Simulation summary

At the DFT-PBEsol level, the neutral tin vacancy (V_Sn) in rhombohedral ordered Sn₀.₂₅Si₀.₇₅ (space group No. 160) (28 atoms per supercell) shows a calculated gap between filled and empty levels of 0.000 eV. At the PBEsol+D3(BJ) level, CuPt-ordered InGaSb2 (space group R3m) shows a calculated gap between filled and empty levels of 0.000 eV. According to PBE+rVV10L, the neutral sulfur vacancy (V_S) (site 2 of 3) in trigonal TiSnS₃Se (space group No. 156) (24-atom supercell at +1.6% (0001) epitaxial strain) (remark: doubtful: the moment doesn't fit the electron count, so bands are partly filled on this k-mesh) has a calculated gap between filled and empty levels of 0.000 eV. At the vdW-DF-C09 level, a substitutional bismuth impurity at the sulfur site (Bi_S) (site 2 of 2) in trigonal Mo₂S₂SeTe (space group No. 156) (1 of 8 replaced) shows a calculated gap between filled and empty levels of 0.000 eV. According to DFT-PBE, a substitutional carbon impurity at the germanium site (C_Ge) in zinc-blende Si₀.₅Ge₀.₅ (space group No. 216) (x_C = 3.7%) has a calculated gap between filled and empty levels of 0.125 eV. According to HSE03, a substitutional carbon impurity at the nitrogen site (C_N) (next to 1 Ga and 3 In) in hexagonal In₂GaN₃ (space group No. 186) (x_C = 16.7%) has a calculated gap between filled and empty levels of 0.000 eV. According to PBE+D4, hexagonal Na₆SbBi (space group No. 187) has a calculated gap between filled and empty levels of 0.000 eV. At the DFT-PBE level, the neutral silicon vacancy (V_Si) (site 2 of 8) in rhombohedral ordered Ge₀.₂Si₀.₈ (space group No. 160) (40 atoms per supercell) shows a calculated gap between filled and empty levels of 0.000 eV.